First-principles data

r2SCAN run on MoP (P-6m2), free-standing 0.8 nm thick (0001) film, 5 atomic layers, both faces P-terminated, 300 K, current along [11-20] (remark: not checked against measurements) finished: G_ball/W = 8.27 G₀/nm, Sharvin conductance per unit area = 0.806 ×10¹⁵ S/m², conductance per unit cross section relative to bulk in the ballistic limit = 1.34, σ/σ_bulk (same constant τ) = 0.598
RPBE on rescaled r²SCAN geometries run on NiSi2 (No. 225), freestanding (110) thin film (t = 1.71 nm), 9 atomic layers thick, [1-10] transport direction, T = 300 K (remark: not checked against measurements) finished: G_ball/W = 10.4 G₀/nm, Sharvin conductance per unit area = 0.464 ×10¹⁵ S/m², conductance per unit cross section relative to bulk in the ballistic limit = 0.779, σ/σ_bulk (same constant τ) = 0.603
PBEsol + non-self-consistent spin-orbit coupling on rescaled r²SCAN geometries run on Ag (Fm-3m), free-standing 0.71 nm thick (111) film, 3 atomic layers, 300 K, current along [1-21] (remark: not checked against measurements) finished: Sharvin conductance per width GSh/W at a Fermi-level offset of -0.2 eV = 8.08 G₀/nm, Sharvin conductance per width GSh/W at a Fermi-level offset of -0.1 eV = 8.22 G₀/nm, Sharvin conductance per width GSh/W at a Fermi-level offset of +0.1 eV = 8.60 G₀/nm, Sharvin conductance per width GSh/W at a Fermi-level offset of +0.2 eV = 8.51 G₀/nm
RPBE on rescaled r²SCAN geometries run on WSi2 (No. 139), freestanding (001) thin film (t = 1.17 nm), [010] transport at 300 K, 9 atomic layers, two Si-terminated surfaces with an as-cut outer Si–W interlayer distance of 1.29 Å (remark: not checked against measurements) finished: Sharvin conductance per width GSh/W at a Fermi-level offset of -0.2 eV = 7.57 G₀/nm, Sharvin conductance per width GSh/W at a Fermi-level offset of -0.1 eV = 5.94 G₀/nm, Sharvin conductance per width GSh/W at a Fermi-level offset of +0.1 eV = 7.56 G₀/nm, Sharvin conductance per width GSh/W at a Fermi-level offset of +0.2 eV = 9.00 G₀/nm
RPBE on rescaled r²SCAN geometries run on CoSi2 (No. 225), freestanding (111) thin film (t = 3.07 nm), 30 atomic layers thick, terminated on each side by Si 0.77 Å above the next Co plane before relaxation, ordered top-side O adsorption at 8.2×10¹⁴ atoms/cm², [10-1] transport at 300 K (remark: not checked against measurements) finished: Sharvin conductance per width GSh/W at a Fermi-level offset of -0.2 eV = 32.3 G₀/nm, Sharvin conductance per width GSh/W at a Fermi-level offset of -0.1 eV = 30.9 G₀/nm, Sharvin conductance per width GSh/W at a Fermi-level offset of +0.1 eV = 27.6 G₀/nm, Sharvin conductance per width GSh/W at a Fermi-level offset of +0.2 eV = 25.7 G₀/nm
PBEsol + non-self-consistent spin-orbit coupling run on Pt (No. 225), freestanding (111) thin film (t = 1.13 nm), 5 atomic layers thick, [10-1] transport direction, T = 300 K (remark: not checked against measurements) finished: Sharvin conductance per width GSh/W at a Fermi-level offset of -0.2 eV = 23.4 G₀/nm, Sharvin conductance per width GSh/W at a Fermi-level offset of -0.1 eV = 25.4 G₀/nm, Sharvin conductance per width GSh/W at a Fermi-level offset of +0.1 eV = 20.3 G₀/nm, Sharvin conductance per width GSh/W at a Fermi-level offset of +0.2 eV = 18.6 G₀/nm
RPBE on rescaled r²SCAN geometries run on TaAs (No. 109), freestanding (100) thin film (t = 1.21 nm), 7 atomic layers thick, [010] transport direction, T = 300 K (remark: not checked against measurements; functionals differ widely on its moments) finished: Sharvin conductance per width GSh/W at a Fermi-level offset of -0.2 eV = 3.58 G₀/nm, Sharvin conductance per width GSh/W at a Fermi-level offset of -0.1 eV = 3.31 G₀/nm, Sharvin conductance per width GSh/W at a Fermi-level offset of +0.1 eV = 2.41 G₀/nm, Sharvin conductance per width GSh/W at a Fermi-level offset of +0.2 eV = 2.68 G₀/nm
RPBE on rescaled r²SCAN geometries run on Ru (No. 194), freestanding (0001) thin film (t = 1.71 nm), 8 atomic planes, ordered array of 7.9 H adatoms per nm² on the upper surface, at 300 K, current flow in the [1-100] direction (remark: not checked against measurements) finished: Sharvin conductance per width GSh/W at a Fermi-level offset of -0.2 eV = 30.6 G₀/nm, Sharvin conductance per width GSh/W at a Fermi-level offset of -0.1 eV = 30.7 G₀/nm, Sharvin conductance per width GSh/W at a Fermi-level offset of +0.1 eV = 31.0 G₀/nm, Sharvin conductance per width GSh/W at a Fermi-level offset of +0.2 eV = 33.1 G₀/nm